DFT results

K2ThCu2S4 (C2/m), at 3 GPa by HISS -> lowest optical phonon at the zone centre (negative if imaginary) 79.24 cm⁻¹
K2HfTaO6 (Fm-3m) by SCAN+rVV10 -> volume 13 Å³ per atom